Simulation summary

crystal & space group & case & functional & remark & energy relative to the P-6m2 structure [meV/atom] \\
\hline
boron nitride & P-6m2 & atoms initially in the WC-type arrangement & PET-OMat-S (machine-learned potential) & doubtful: it includes the strain energy of another functional's geometry & 2581 \\
rocksalt indium monoselenide & - & - & LDA (VWN) & doubtful: it includes the strain energy of another functional's geometry & 26.30 \\
NiCu & Pm-3m & - & BLYP & doubtful: it includes the strain energy of another functional's geometry & 54.82 \\
InGaN2 & Pna21 & - & MACE-MPA-0 (machine-learned potential) & - & -278.8 \\
gamma-CuTi & - & - & DFT (LDA) & doubtful: it includes the strain energy of another functional's geometry & -237.1 \\
2H beta-gallium selenide & - & - & DFT (LDA) & doubtful: it includes the strain energy of another functional's geometry & 0.41 \\